DFT results

Crystal & Symmetry & Method & Result & measured \\
\hline
Cu6CdO8 & Fm-3m & DFT (r2SCAN) & volumetric mass density 5.39 g/cc; energy above the lowest-energy combination of other phases 64 meV/atom; E_coh 3.90 eV/atom; total density of states (TDOS) at EF 0.25 per eV per atom & - \\
orthorhombic perovskite NaOsO3 & - & DFT (r2SCAN) & volumetric mass density 8.04 g/cc; energy above the lowest-energy combination of other phases 5 meV/atom; E_coh 4.96 eV/atom & - \\
Pr2Sm3Sn4 & P21/c & DFT (r2SCAN) & volumetric mass density 7.27 g/cc; energy above the lowest-energy combination of other phases -22 meV/atom; total density of states (TDOS) at EF 0.54 per eV per atom & - \\
Sr3Fe2O5 & Immm & r2SCAN+U & volumetric mass density 5.18 g/cc; energy above the lowest-energy combination of other phases 15 meV/atom & - \\
Zr2Al3C4 & P63/mmc, No. 194 & DFT (r2SCAN) & volumetric mass density 4.79 g/cc; energy above the lowest-energy combination of other phases -8 meV/atom; E_coh 6.45 eV/atom; total density of states (TDOS) at EF 0.10 per eV per atom & Zr2Al3C4 (P63mc): density = 4.73 g/cm³ (ceramic) \\
beta-BaB4O7 & - & DFT (r2SCAN) & volumetric mass density 4.55 g/cc; energy above the lowest-energy combination of other phases -13 meV/atom; E_coh 6.70 eV/atom & BaB4O7 (monoclinic, P21/c): density = 3.57 g/cm³ (single crystal) \\
MgCrO4 & C2/m, No. 12 & DFT (r2SCAN) & volumetric mass density 3.15 g/cc; energy above the lowest-energy combination of other phases 14 meV/atom; E_coh 5.02 eV/atom & - \\
Ni(N2H5)2(SO4)2 & P-1, No. 2 & r2SCAN+rVV10 & volumetric mass density 2.55 g/cc; energy above the lowest-energy combination of other phases 90 meV/atom; E_coh 3.93 eV/atom & - \\
V2O(PO4) & I41/amd & DFT (r2SCAN) & volumetric mass density 3.94 g/cc; energy above the lowest-energy combination of other phases -2 meV/atom; E_coh 5.91 eV/atom; total density of states (TDOS) at EF 0.13 per eV per atom & - \\
MgGaF5 & C2/c & DFT (r2SCAN) & volumetric mass density 3.80 g/cc; energy above the lowest-energy combination of other phases 66 meV/atom; E_coh 4.51 eV/atom & - \\
Magnéli phase V5O9 & P-1, No. 2 & DFT (r2SCAN) & volumetric mass density 4.74 g/cc; energy above the lowest-energy combination of other phases -1 meV/atom; E_coh 6.16 eV/atom & - \\
Ti3AlO & Cmcm, No. 63 & DFT (r2SCAN) & volumetric mass density 4.52 g/cc; energy above the lowest-energy combination of other phases 2 meV/atom; E_coh 5.48 eV/atom; total density of states (TDOS) at EF 0.57 per eV per atom & - \\
OsSi2 & Cmce, No. 64 & DFT (r2SCAN) & volumetric mass density 9.66 g/cc; energy above the lowest-energy combination of other phases -105 meV/atom; E_coh 6.30 eV/atom & density = 9.66 g/cm³ (orthorhombic) \\
Fe3NiAs4 & Pm, No. 6 & DFT (r2SCAN) & volumetric mass density 7.77 g/cc; energy above the lowest-energy combination of other phases 32 meV/atom; E_coh 3.90 eV/atom; total density of states (TDOS) at EF 0.23 per eV per atom & - \\
TiV3 & P4/nmm & DFT (r2SCAN) & volumetric mass density 5.66 g/cc; energy above the lowest-energy combination of other phases 25 meV/atom; E_coh 4.66 eV/atom; total density of states (TDOS) at EF 1.22 per eV per atom & - \\
corundum-type Mg4Nb2O9 & - & DFT (r2SCAN) & volumetric mass density 4.41 g/cc; energy above the lowest-energy combination of other phases -15 meV/atom; E_coh 6.01 eV/atom & - \\